crystal  space group  case  method  remark  result
gaseous Ge(dmae)2  -  dmae: 2-dimethylaminoethoxo  PBE0-D3(BJ)  -  permanent electric dipole moment 0.20 D; energy of the highest-lying occupied molecular orbital -5.41 eV; calculated ε_LUMO − ε_HOMO 5.22 eV; E_ZPE 761.0 kJ/mol; standard molar entropy at 298 K 519 J/(mol K); harmonic vibrational frequency of the most intense IR band 1150 1/cm
amorphous HfO2 with 6.7 OH per nm²  -  HfCl4 adsorbed on a full inhibitor layer of (dimethylamino)trimethylsilane (bound by SiMe3(NMe2) + H* → SiC3H9* + C2H7N; 2.5 per nm²), 1.19 nm² cell, gas at 10 Pa  transition-state theory on optB88-vdW//r²SCAN+rVV10  not checked against measurements; one patch of a glass that a learned potential made; with estimated vibrations  common logarithm of the fraction of sites occupied by the intact molecule at equilibrium at 250 °C, disregarding reactions -4.0
hydrogenated a-SiCN containing 21 atom % H (Si46N32C26H28 supercell)  -  one Ne atom, lowest-energy interstitial site of one cell, centre 2.21 Å from the nearest pristine host atom, shortest contact with the host Ne···H 2.22 Å  rev-vdW-DF2 on r²SCAN+rVV10 geometries  not checked against measurements; the glass is a bond-switching model  incorporation energy E_inc (free-gas reference, negative means bound) -0.02 eV
amorphous indium gallium zinc oxide with an atomic ratio of In:Ga:Zn = 3:1:2  -  Ga atom (bonded to 5 O at 1.85 to 2.06 Å), no defects, quench #7  DFT-r2SCAN  such values missed their lab check; a learned potential made the glass  ⁷¹Ga quadrupole coupling C_Q (eQV_zz/h) -11.1 MHz; quadrupolar asymmetry parameter η_Q 0.21
layered Ruddlesden-Popper perovskite Sr5Ti4O13  -  (001) film at -0.5% biaxial strain, space group Ccce, the ideal Ruddlesden-Popper cell's axes a ≤ b, single domain at 0 K and fixed strain  DFT (LDA)  the same calculation in r2SCAN+rVV10 missed its lab check  large-signal out-of-plane permittivity over ±1 MV/cm 47.3; out-of-plane polarization change ΔP_⊥ under an applied field of 1 MV/cm 4.10 μC/cm²; volumetric energy storage density (ESD) at 1 MV/cm applied across the film thickness 2.04 J/cm³
OH/Ir(211)  -  surface cell area 1.09 nm²  r²SCAN+rVV10//rev-vdW-DF2  at best metastable in rev-vdW-DF2  adsorbate formation energy averaged over the layer, 11.0 nm⁻², with chemical potentials set by H2O(g) and H2(g) -0.39 eV
Ag(111) (clean surface)  -  ordered monolayer of the phosphonic acid C8H19O3P (R-PO(OH)2 → RPO3H* + ½ H2, R = octyl), surface density 3.47 molecules per nm², 1 in each cell  BEEF-vdW on rev-vdW-DF2 geometries  not checked against measurements  grafting energy per molecule from the vapour onto the ungrafted surface (favourable when negative) -1.21 eV; work function of the bare surface 4.68 eV
vapor-phase conversion of MoI4 and SiH2Cl2 into MoClI3 and SiH2ClI by exchange of ligands  -  -  ωB97M-V//ωB97X-D3(BJ)  -  Eckart tunnelling factor κ at 100 °C for the highest TS 1; Eckart tunnelling factor κ at 200 °C for the highest TS 1; Eckart tunnelling factor κ at 300 °C for the highest TS 1; Eckart tunnelling factor κ at 400 °C for the highest TS 1
the gas-phase dissociative electron attachment e⁻ + RhCl3 → RhCl2⁻ + Cl  -  -  ωB97M-V//ωB97X-D3(BJ)  not checked against measurements; a ground state's spin is unsure  reaction threshold energy from thermochemistry at 0 K -1.44 eV
Pt(CH2)_ads → Pt_ads + CH2_ads on platinum (111)  -  -  r²SCAN+rVV10//rev-vdW-DF2  this method puts whole depositions too far uphill  energy change of the surface reaction, each species adsorbed on its own 0.26 eV
amorphous Si3N4 surface with 4.3 NH2 nm⁻² and 4.3 NH nm⁻²  -  reaction imidazole → N2C3H3* + H* (by N-H scission, opening one of the surface's Si-N bonds), 1.16 nm² supercell  r²SCAN+rVV10  this method missed its lab check on barriers; its edge-sharing tetrahedra may be unusually reactive; one patch of a glass that a learned potential made; the slab has a lower form  activation barrier from the adsorbed state 1.09 eV; E_TS relative to the separated reactants 0.13 eV
reaction of H3PO4 with VO(OH)2–OVO(OH)2 (model compound for V2O5) that cleaves the V–O linkage in aqueous solution  -  3 additional explicit water molecules, 1 M etchant, pathway in which the metal first binds the incoming group  ωB97M-V/SMD//B3LYP-D4  this method missed its lab check; includes the metal's uptake of water; the metal may hold too few waters; forms with a further bridge, which can be much lower, were left out  electronic energy of the exit-channel complex relative to the separated-reactant asymptote -44.8 kJ/mol
Ru(10-11) with adsorbed CCCCO  -  -  rev-vdW-DF2  -  Bader net charge Q_ads -1.09 e; work function change upon adsorption at one adsorbate per 0.93 nm² 0.47 eV; highest unscaled harmonic adsorbate frequency ω_max 1700 1/cm
Pd2Si  P-62m  F migration by the interstitial mechanism, at the highest saddle for diffusion along [001], F next to 1 Si  DFT-r2SCAN  -  shortest F-Si interatomic distance 1.66 Å; d(F–nearest ideal Si site) 1.24 Å; F jump distance 2.19 Å
the gas-phase reaction Ga(NEtMe)3 + HF → GaF(NEtMe)2 + HNEtMe  -  -  ωB97M(2)//PBE0-D3(BJ)  not checked against measurements  heat of reaction at 298 K (ΔH, negative if exothermic) -66.5 kJ/mol
H atom transfer from adsorbed CH3NH to the Si-terminated Mo3Si(110) surface, leaving CH3N*  -  -  harmonic transition-state theory on r²SCAN+rVV10//rev-vdW-DF2  the same calculation in rev-vdW-DF2 missed its lab check on barriers  decadic logarithm of the forward rate coefficient in s⁻¹ at 200 °C -0.4; decadic logarithm of the forward rate coefficient in s⁻¹ at 300 °C 2.0; decadic logarithm of the forward rate coefficient in s⁻¹ at 400 °C 3.7; log10(k_rev/s⁻¹) at 300 °C, per site at unit coverages 4.5
4H-SiC  P63mc  interstitial Au, in its lowest form at each charge  DFT-HSE06  not checked against measurements  relaxation volume in charge state +2 with the Fermi level at the valence band maximum 17.1 Å³; ΔV_rel (q = +2, E_F = E_C) 17.8 Å³; dE_f/dε_∥ ((001) biaxial strain, tension positive, charge state +2, E_F = E_VBM) -484 meV/%; minimum ∂E_form/∂ε over orientations, uniaxial tension along [100] with lateral relaxation, charge state +2, Fermi level at E_v -210 meV/%; upper limit over orientations of the formation energy vs. tensile strain slope, uniaxial stress along [100], charge +2, Fermi energy at the valence band edge -182 meV/%
bare (110) face of tungsten  -  reaction [S]* + HfCl4 → Cl* + [S]HfCl3* at a full inhibitor layer of benzenethiol (bound by PhSH → C6H5* + S* + ½ H2; 2.0 per nm²), 1.48 nm² supercell  r²SCAN+rVV10  -  d_TS(Hf–S), reacting atoms 2.77 Å; d_TS(Hf–Cl), reacting atoms 3.38 Å; d_TS(Cl–W), reacting atoms 2.69 Å; d_TS(S–W), reacting atoms 2.44 Å
transition state of the gas-phase protolysis Rh(cod)Cp + HCl → Rh(cod)Cl + CpH  -  singlet path; cod: 1,5-cyclooctadiene  ωB97X-D3(BJ)  -  magnitude of the imaginary vibrational frequency 275 1/cm; sum of Hirshfeld charges on the atoms of the first reactant 0.50 e
Cl loss from IrCl2(NH2)⁺ to give IrCl(NH2)⁺ in the gas phase  -  -  ωB97M-V//ωB97X-D3(BJ)  not checked against measurements  dissociation energy at 0 K 3.22 eV
gaseous Ti(OEt)4  -  name: tetraethoxotitanium  binary-encounter-Bethe (BEB) theory on Hartree-Fock orbitals with an ωB97M-V threshold  not checked against measurements; Hartree-Fock's electronic state may differ from DFT's  total electron-impact ionization cross section at 10 eV 0.0482 Å²; total electron-impact ionization cross section at 12 eV 0.320 Å²; total electron-impact ionization cross section at 15 eV 2.20 Å²; total electron-impact ionization cross section at 20 eV 8.01 Å²; total electron-impact ionization cross section at 30 eV 17.7 Å²; total electron-impact ionization cross section at 50 eV 26.7 Å²
aqueous conversion of [Zr(NH3)(OH)2(H2O)5]²⁺ (dodecahedral, singlet) to [Zr(NH3)(OH)2(H2O)3]²⁺ (octahedral, singlet)  -  mass-balanced with liquid-phase water  r²SCAN-D4/SMD//B3LYP-D4 with no outer waters  not checked against measurements  ΔG°(25 °C) -12.1 kJ/mol
short-circuited TaC(111)/GaN(0001)/TaC(111) capacitor with a wurtzite film and Ta-terminated electrodes  -  8 cation planes thick, rock-salt TaC strained to fit the film, single domain, at the interface that the polarization points toward  r²SCAN+rVV10  not checked against measurements; an interface reacted; the film reconstructed here  interlayer spacing between the last cation layer of the film and the first electrode layer 3.00 Å; interface-plane rumpling on the electrode side 0.00 Å; net Bader charge on the half of the electrode adjacent to the interface 13.80 e/nm²; mean N Bader charge (outermost N sites of the film) -1.62 e; max. height of film N above the film's terminating cation layer 1.89 Å
bare TiN(100)  -  C atom (bonded to 3 H and Al; one of 2 alike) of intact adsorbed AlMe2(OiPr), coverage 0.86 per nm²  RPBE ΔSCF on r²SCAN+rVV10 geometries  not checked against measurements; the hole is probably overscreened in this small cell  shift in carbon 1s binding energy from that of C bonded to 3 H and Al in vapor-phase dimethylaluminum isopropoxide (DMAI), once the pre-adsorption surface work function is added -2.42 eV